{"compound": "Ni3Pt4Sn", "space_group": "I4/mmm", "system": "(101) surface, ending in half a plane of Sn over Pt", "method": "r²SCAN", "vertical relaxation of surface tin (negative towards the centre of the slab) [Å]": -0.03}